First-principles data

MgPtAgGa (space group F-43m), (110) surface, 6.7 Å film | DFT (r2SCAN) | surface energy γ 0.92 J/m²
Zr4PtGa (space group I422), (100) surface, 6.7 Å film | PET-OMat-S (machine-learned potential) | surface energy γ 1.71 J/m²